Computed values

Sr2TiSnO6 (I4/m) (on the lattice of Sr2ZrSnO6) was studied in PBE (remark: doubtful), where its directionally averaged hole effective mass (harmonic mean) equals 1.780 m₀. Within PBEsol, SnTiPb₂O₆ (No. 25) (ε_biax = -0.75% in the (001) plane) is found to have a directionally averaged hole effective mass (harmonic mean) of 0.539 m₀, a ΔE vs. the undeformed cell of 1.135 meV per atom and a ⟨σ∥⟩ (tension positive) of -1.685 GPa. Within PBE+D3(BJ), ReSSe (No. 2) (ε_biax = -1% in the (001) plane) is found to have a directionally averaged hole effective mass (harmonic mean) of 0.980 m₀, a ΔE vs. the undeformed cell of 3.340 meV per atom and a ⟨σ∥⟩ (tension positive) of -2.808 GPa. Within r2SCAN, ordered Mg₀.₄Zn₀.₆O (No. 119) is found to have a directionally averaged hole effective mass (harmonic mean) of 1.010 m₀. Within r2SCAN+rVV10, ScSbSe2Te (R3m) is found to have a directionally averaged hole effective mass (harmonic mean) of 0.671 m₀. Si2N2O (Cmc21) (+3% biaxial strain in the (010) plane) was studied in PBE, where its directionally averaged hole effective mass (harmonic mean) equals 1.919 m₀ and its ⟨σ∥⟩ (tension positive) equals 10.13 GPa. Within LDA, ordered Ge₀.₁₂₅Si₀.₈₇₅ (No. 160) (+2% biaxial strain in (0001), no Poisson relaxation) is found to have a directionally averaged hole effective mass (harmonic mean) of 0.205 m₀, a ΔE vs. the undeformed cell of 11.70 meV per atom and a ⟨σ∥⟩ (tension positive) of 4.409 GPa. Ti₂SrPbO₆ (No. 99) (uniaxially strained by +3% along [110]) was studied in PBEsol (remark: doubtful), where its directionally averaged hole effective mass (harmonic mean) equals 1.481 m₀. Within mBJ, PbTi₂Ba₃O₉ (No. 38) is found to have a directionally averaged hole effective mass (harmonic mean) of 1.971 m₀. Within PBE, ordered Ga₀.₇₅Al₀.₁₂₅In₀.₁₂₅P (No. 6) (uniaxially strained by -0.8% along [010]) is found to have a directionally averaged hole effective mass (harmonic mean) of 0.227 m₀, a ΔE vs. the undeformed cell of 0.568 meV per atom and a uniaxial stress σ (positive in tension) of -0.988 GPa. GeSSe (No. 156) was studied in r2SCAN+rVV10 (remark: doubtful), where its directionally averaged hole effective mass (harmonic mean) equals 0.514 m₀. Within revTPSS, MgGeN2 (P21/c) is found to have a directionally averaged hole effective mass (harmonic mean) of 0.868 m₀.